Calculated properties

PET-OMAD-S (machine-learned potential) run on Pd2Ni2GeSi3 (Pm, no. 6), neutral Si monovacancy (site 3 of 3), 32-atom cell, from the pure elements finished: E_f = 1.5 eV
optB88-vdW run on TaZrSe4 (C2/c, no. 15) (remark: doubtful: it includes the strain energy of another functional's geometry) finished: formation enthalpy = -1.1 eV atom⁻¹
r²SCAN run on HfTi2VO8 (P-1) finished: theoretical VBM–CBM gap = 0.3 eV
SevenNet-l3i5 (machine-learned potential) run on Pb4SnSe5 (I4/mmm, no. 139) finished: atomic volume = 30 Å3/atom
GGA-PBEsol run on D022 VAl3, (1 0 0) face, 9.4 Å film finished: electronic density of states near the Fermi level (within about 0.2 eV) = 0.643 states/eV per atom
LDA run on Hg2AsI (R3m, no. 160), (11-20) face, 6.8 Å film finished: electron affinity χ = 4.1 eV
LDA run on SnCuO2 (P4mm, no. 99), nanosheet, 2 layers (remark: doubtful) finished: E_vac − EF = 5.0 eV
GGA-PBEsol run on Cr2VAs2I2 (C2/m, no. 12), (0 0 1) face, 6.1 Å film finished: E_vac − EF = 4.2 eV
GGA-PBE run on Nb2O5 (Pmmn, no. 59), (0 1 0) face, 12.9 Å film finished: electron affinity χ = 4.4 eV; vs measured: Nb2O5 (phase not stated): electron affinity 4.33 eV
GGA-PBEsol run on Cs2HgS2 (Pbam) finished: cell length a = 7.914 Å, lattice parameter b = 10.10 Å, c-axis lattice parameter = 4.519 Å, mass per unit volume = 4.878 g/cc, ⟨dNN⟩ = 2.808 Å, avg. NN distance (S) = 2.311 Å
HSE06@PBE run on In3GaP2As2 (Cm, no. 8), (0 1 0) face, 6.2 Å film finished: theoretical VBM–CBM gap = 1.0 eV
GGA-PBE run on Mg4AlNbO8 (I-4, no. 82), neutral H interstitial defect, 28-atom cell finished: total spin moment ms of the cell = 0.926 μB